[PBEsol ΔSCF on r2SCAN+rVV10 geometries] pristine cobalt (0001) substrate (remark: its calibration, in a metal, may not carry over): core-level Co 2p3/2 binding energy (interior line, in the bulk, from the Fermi level, calibrated to one measured line) = 778.35 eV
[r2SCAN ΔSCF on r2SCAN+rVV10 geometries] bare CoSi2(111), ending in a Si-Co-Si trilayer, surface Co atom (bonded to 7 Si, and to N of the adsorbate; 1.3 Å below the adsorbate-free surface's top heavy atom) beside intact adsorbed NO, coverage 0.91 per nm² (remark: its lab check passed, but had no case like this; its calibration, in a metal, may not carry over): core-level Co 2p3/2 binding energy (from the Fermi level, calibrated to one measured line) = 778.60 eV